Simulation summary

According to r²SCAN, ScTi2GeN2 (space group P63/mmc) has a magnetic moment per atom of 0.00 μB per atom.
According to r²SCAN, Zr6Ge2Si9P (space group P-1) has a magnetic moment per atom of 0.00 μB per atom.
At the r²SCAN level, ordered Ga0.75Al1.25O3 (space group R3) shows a magnetic moment per atom of 0.00 μB per atom.
According to r²SCAN, Sr2Th3Sn3C (strontium thorium tin carbide) (space group P63/mcm) has a magnetic moment per atom of 0.00 μB per atom.
At the r²SCAN+rVV10 level, LiSi4Te (space group P-3m1) shows a magnetic moment per atom of 0.00 μB per atom.
According to r²SCAN, Ba2OsO6 (space group Fm-3m) has a magnetic moment per atom of 0.00 μB per atom.
According to r²SCAN, NiAs-type RhBi (space group P63/mmc) has a magnetic moment per atom of 0.00 μB per atom.
At the r²SCANh level, SrCa2PSI (space group P3m1) shows a magnetic moment per atom of 0.00 μB per atom.
According to r²SCAN+rVV10, Ca6Ga2As2Se5 (space group R-3m) has a magnetic moment per atom of 0.00 μB per atom.
At the r²SCAN level, BeGaAlO4 (beryllium gallium aluminum oxide) (space group Pnma) shows a magnetic moment per atom of 0.00 μB per atom.
At the r²SCAN+rVV10 level, NaLi6Be4Mo9Si14N36 (space group Amm2) shows a magnetic moment per atom of 0.00 μB per atom.
According to r²SCAN, Ba2TiO4 (barium titanium oxide) (space group Fmm2) has a magnetic moment per atom of 0.00 μB per atom.
At the r²SCAN0 level, CsAg7Bi8F32 (cesium silver bismuth fluoride) (space group I4/mmm) shows a magnetic moment per atom of 0.00 μB per atom.
At the r²SCAN+rVV10 level, Mg4N2Te (space group Fd-3m) shows a magnetic moment per atom of 0.00 μB per atom.
At the HSE level, Mg10Ni3O16 (magnesium nickel oxide) (space group C2/m) shows a magnetic moment per atom of 0.00 μB per atom.
According to rev-vdW-DF2, InSe (indium selenide) (space group R-3m) has a magnetic moment per atom of 0.00 μB per atom.
At the r²SCAN level, FrPaO3 (francium protactinium oxide) (space group Pm-3m) shows a magnetic moment per atom of 0.00 μB per atom.
At the r²SCAN+rVV10 level, K4FeSb3S8 (space group P-1) shows a magnetic moment per atom of 0.00 μB per atom.
According to r²SCAN0, Sr7Pt8GaOF47 (space group P1) has a magnetic moment per atom of 0.00 μB per atom.
According to r²SCAN, KSc4GeAs2Te2 (space group R-3m) has a magnetic moment per atom of 0.00 μB per atom.
According to r²SCAN, LiAlSn2F12 (lithium aluminum tin fluoride) (space group P-1) has a magnetic moment per atom of 0.00 μB per atom.
According to r²SCAN+rVV10, CaMgBiI (space group P-3m1) has a magnetic moment per atom of 0.00 μB per atom.
According to r²SCAN+rVV10, ScGeCl (space group P4/nmm) has a magnetic moment per atom of 0.00 μB per atom.
At the r²SCAN level, ordered Mg0.5Zn0.5O (space group Pmc21) shows a magnetic moment per atom of 0.00 μB per atom.